| Crystal | System | Method | Remark | Result |
|---|---|---|---|---|
| surface reaction Al(N(CH₃)₂)2(ads) + TiCl₄(ads) → Al(N(CH₃)₂)2Cl(ads) + TiCl₃(ads) on Al-terminated Al₃Ti(110) | - | r²SCAN+rVV10//rev-vdW-DF2 | this method puts whole depositions too far uphill; may include the slab's own magnetism | ΔE_rxn (species adsorbed separately) -0.06 eV |
| the reaction cyclo[CCCH2CCCHCHCH]* → CH2CCCHCHCHCC* on Al/Ir-terminated IrAl(110) | - | r²SCAN+rVV10//rev-vdW-DF2 | not checked against measurements | ΔE_rxn (species adsorbed separately) 0.03 eV |
| reaction Ir(C2H4)(Cp)* → Ir(Cp)* + C2H4* on Ir(211) | - | r²SCAN+rVV10//rev-vdW-DF2 | this method puts whole depositions too far uphill | ΔE_rxn (species adsorbed separately) -0.94 eV |
| Si(100)-(2×1) passivated with one Cl per dimer atom (two per dimer) | etch step (*Si)2SiCl2 → the surface without it + SiCl2(g) (SiCl2 leaving; once the site has reacted with 1 HCl), 1.18 nm² supercell | HSE06-D3(BJ)//r²SCAN+rVV10 with a ωB97M-V cluster correction | r2SCAN+rVV10 missed its lab check on desorption; includes the strain of a crowded layer | reaction energy to the separated products 2.93 eV; desorption energy (E_des) of the gas-phase product 0.66 eV |
| non-crystalline HfO₂ with 6.7 surface OH groups per square nanometer | reaction O-H* + Hf(OtBu)4 → O-Hf(OtBu)3* + tBuOH (Hf(OtBu)4 = tetrakis(tert-butoxo)hafnium) at a full inhibitor layer of aniline (bound by aniline + OH* → C6H6N* + H2O; 4.2 per nm²), less one molecule per cell,, surface cell area 1.19 nm² | ωB97M-V//r²SCAN+rVV10 | not checked against measurements; a surface atom is drawn up, over an unknown barrier; one patch of a glass that a learned potential made | final-state energy with products adsorbed, relative to reactants at infinite separation -0.13 eV; net reaction energy with reactants and products at infinite separation 0.67 eV |
| reaction BC* → B* + C* on Al/Sc-terminated Al3Sc(111) | - | rev-vdW-DF2 | not checked against measurements; the surface itself rearranges; an adsorbed atom has sunk below the surface | ΔE_rxn (species adsorbed separately) 0.24 eV |
| reaction Ni(dmap)* → Ni(CH3N(CH3)CH2C(CH3)O)* + H* on Ni/Si-terminated NiSi(010) (axes b < a < c) | dmap: 1-dimethylamino-2-propoxide | r²SCAN+rVV10//rev-vdW-DF2 | this method puts whole depositions too far uphill | ΔE_rxn (species adsorbed separately) 0.06 eV |
| Si(001)-(2×1):H with rebonded SB steps | reaction Cl(g) + H* → HCl(g) (abstraction by a radical) at a surface Si atom that is rebonded to a step, 4.73 nm² supercell | HSE06-D3(BJ)//r²SCAN+rVV10 with a ωB97M-V cluster correction | not checked against measurements; the path is probably at a poor site | net reaction energy including product desorption, from separated reactants to separated products -0.97 eV; reaction energy to the adsorbed product state, referenced to the separated reactants, before desorption -1.12 eV; E_des of the gaseous product 0.15 eV |
| CH₂CHC(ads) → CHCHC(ads) + H(ads) on Al-terminated Al₃Ta(110) | - | RPBE//rev-vdW-DF2 | not checked against measurements | ΔE_rxn (species adsorbed separately) 0.29 eV |
| CH₂CHC(a) → CHCHC(a) + H(a) on the Ru(0001) facet | - | r²SCAN+rVV10//rev-vdW-DF2 | not checked against measurements | ΔE_rxn (species adsorbed separately) -0.26 eV |
| bare W(110) | reaction C6H6N* + H2 → aniline + H* at a full inhibitor layer of aniline (bound by aniline → C6H6N* + ½ H2; 2.0 per nm²), 1.48 nm² cell | r²SCAN+rVV10 | this method missed its lab check on layers' densities and losses | final-state energy with products adsorbed, relative to reactants at infinite separation -1.12 eV; net reaction energy with reactants and products at infinite separation 2.09 eV; E(separated products) − E(separated reactants), with the surface annealed 1.97 eV; product desorption energy 3.21 eV |
| step MoF₆* + H* → MoF₅* + HF* on Mo₅Si₃(110) with Si termination | - | rev-vdW-DF2 | this method puts whole depositions too far uphill | ΔE_rxn (species adsorbed separately) 0.08 eV |
| CHC* → C2* + H* on Al/Ni-terminated NiAl(110) | - | rev-vdW-DF2 | not checked against measurements | ΔE_rxn (species adsorbed separately) 0.31 eV |
| amorphous Si₃N₄, surface groups: 4.3 NH₂/nm² + 4.3 NH/nm² | reaction NH2* + OctPO3H2 → C8H18O3P* + NH3 (OctPO3H2 = octylphosphonic acid), surface cell area 2.33 nm² | HSE06-D3(BJ)//r²SCAN+rVV10 | not checked against measurements; its edge-sharing tetrahedra may be unusually reactive; one patch of a glass that a learned potential made; other bonds change too; the slab has a lower form | final-state energy with products adsorbed, relative to reactants at infinite separation -2.24 eV; net reaction energy with reactants and products at infinite separation -1.36 eV; product desorption energy 0.88 eV |
| CH₃* → CH₂* + H* on the Si-terminated C54-TiSi₂(111) surface | - | r²SCAN+rVV10//rev-vdW-DF2 | not checked against measurements | ΔE_rxn (species adsorbed separately) 0.39 eV |
| reaction between surface-bound AlCl and H that leaves Al and HCl adsorbed on the (321) plane of molybdenum | - | RPBE//rev-vdW-DF2 | this method puts whole depositions too far uphill | ΔE_rxn (species adsorbed separately) 2.27 eV |
| hydrogenated amorphous silicon carbonitride (SiCN:H) with 39% H (modelled as Si36N22C28H54) | reaction Si-H + CH3OH → Si-OCH3 + H2 of one molecule with one Si-H bond, mean over 3 typical bonds | rev-vdW-DF2 on r²SCAN+rVV10 geometries | the same calculation in r2SCAN+rVV10 missed its lab check on reaction energies; the glass is a bond-switching model | energy change on reaction (starting from the free gas and the empty glass, by-product lost to the gas phase, negative if energetically favoured) -0.97 eV |
| clean Re(0001) slab | etch step CH3Cl(g) → CH3 (on 3 Re) + Cl (on 3 Re) (CH3Cl breaking its C-Cl bond), 1.05 nm² supercell | RPBE//r²SCAN+rVV10 | not checked against measurements | energy of reaction, separated reactants to product -1.61 eV |
| the reaction RhCl(PF3)2* + AlH3* → Rh(PF3)2* + AlH3Cl* on Rh(111) | - | rev-vdW-DF2 | this method puts whole depositions too far uphill | ΔE_rxn (species adsorbed separately) -0.64 eV |
| bond cleavage in SiI₂CH₃* yielding CH₃* and SiI₂* on a hexagonal MoSi₂(10-11) surface terminated by Si atoms | - | RPBE//rev-vdW-DF2 | not checked against measurements; the surface itself rearranges | ΔE_rxn (species adsorbed separately) -0.44 eV |
| the reaction CH3* + O* → CH2* + OH* on Cu(111) | - | rev-vdW-DF2 | not checked against measurements | ΔE_rxn (species adsorbed separately) 0.22 eV |
| otherwise H-covered Si(001)-2×1 | reaction AsH2* + H* → AsH* + H2(g) (elimination from an adsorbed fragment; the group's H leaves with the other site's H) at the two atoms of one dimer (Ge-AsH2 and Ge-H), 2.36 nm² cell | HSE06-D3(BJ)//r²SCAN+rVV10 | not checked against measurements | reaction energy including product desorption, at the best site found 0.93 eV |
| reaction Al(N(CH3)2)2(EtCp)* → Al(N(CH3)2)2* + (EtCp)* on Al/Co-terminated CoAl(110) | - | RPBE//rev-vdW-DF2 | this method puts whole depositions too far uphill | ΔE_rxn (species adsorbed separately) -0.62 eV |
| surface reaction Mo(NH₃)F₃(ads) → MoF₃(ads) + NH₃(ads) on Mo/N-terminated β-Mo₂N(001) | - | optB88-vdW//rev-vdW-DF2 | this method puts whole depositions too far uphill; the program warned about an electronic state | ΔE_rxn (species adsorbed separately) -0.04 eV |
| amorphous AlN | reaction Al-N + HF → Al-F + H-N of one molecule with one Al-N bond, mean over 3 typical bonds | r²SCAN on r²SCAN+rVV10 geometries | the same calculation in r2SCAN+rVV10 missed its lab check on reaction energies; a learned potential made the glass; the search is unsure in glasses with a metal; many such bonds gave no path; at some sites the attacked bond doesn't fully break | E(product) − E(empty glass) − E(free molecule) 0.05 eV |
| vitreous GeO₂ | reaction Ge-O + HF → Ge-F + H-O of one molecule with one Ge-O bond, breaking one 1.73 Å bond, chosen for its low saddle-point energy, between an attacked Ge with 4 O ligands and a leaving O linking 2 Ge at an angle of 130° | r²SCAN+rVV10 | this method missed its lab check on reaction energies; a learned potential made the glass; other bonds change too; the attacked bond doesn't fully break | E(product) − E(empty glass) − E(free molecule) -0.45 eV |
| decomposition of adsorbed SiH₂I₂ to adsorbed SiHI₂ and adsorbed H on silicon-terminated CoSi₂(111) with 16.1 preadsorbed silicon atoms per square nanometer | supercell area of 1.12 nm² | RPBE//rev-vdW-DF2 | not checked against measurements | ΔE_rxn (species adsorbed separately) -0.76 eV |
| hydrogenated amorphous silicon carbonitride (SiCN:H) with 21% H (modelled as Si46N32C26H28) | reaction Si-H + NH3 → Si-NH2 + H2 of one molecule with one Si-H bond, at one 1.49 Å bond picked for a low transition state, with the attacked Si bonded to 1 H and 3 C, and the leaving H to 1 Si | r²SCAN on r²SCAN+rVV10 geometries | the same calculation in r2SCAN+rVV10 missed its lab check on reaction energies; the glass is a bond-switching model; this glass's gap and easiest reactions may be those of defects | energy change on reaction (starting from the free gas and the empty glass, by-product lost to the gas phase, negative if energetically favoured) -0.42 eV |
| vitreous Hf₂Si₂O₅N₂ | reaction Hf-O + HF → Hf-F + H-O of one molecule with one Hf-O bond, one typical scissile bond (2.23 Å), attack at Hf bearing 3 O and 2 N, leaving-group O attached to 1 Si and 2 Hf at 117° and 129° to the scissile bond | PBE0-D3(BJ) on r²SCAN+rVV10 geometries | the same calculation in r2SCAN+rVV10 missed its lab check on reaction energies; a learned potential made the glass; other bonds change too; the search is unsure in glasses with a metal; the molecule falls apart with no barrier | E(product) − E(empty glass) − E(free molecule) 0.09 eV |
| non-crystalline SiO₂ with 4.1 surface OH groups per square nanometer | reaction O-H* + HfCp(NMe2)3 → O-Hf(C5H5)(NMe2)2* + HNMe2 (HfCp(NMe2)3 = (cyclopentadienyl)tris(dimethylamido)hafnium) at a full inhibitor layer of pivalic acid (bound by tBuCOOH + OH* → C5H9O2* + H2O; 2.8 per nm²), less one molecule per cell,, surface cell area 1.45 nm² | ωB97M-V//r²SCAN+rVV10 | not checked against measurements; one patch of a glass that a learned potential made; the slab has a lower form | final-state energy with products adsorbed, relative to reactants at infinite separation -0.71 eV |
| HfNCl₃* → HfNCl₂* + Cl* on Hf/N-terminated HfN(100) | - | optB88-vdW//rev-vdW-DF2 | this method puts whole depositions too far uphill; the program warned about an electronic state | ΔE_rxn (species adsorbed separately) 0.38 eV |
| amorphous Al2O3 with 7.2 OH per nm² | reaction HfCp2Me2 → Hf(C5H5)2Me* + Me* (HfCp2Me2 = bis(cyclopentadienyl)dimethylhafnium), 1.11 nm² cell | ωB97M-V//r²SCAN+rVV10 | not checked against measurements; one patch of a glass that a learned potential made; other bonds change too; the slab has a lower form | reaction energy to the adsorbed products relative to the separated reactants (annealed surface) -1.60 eV |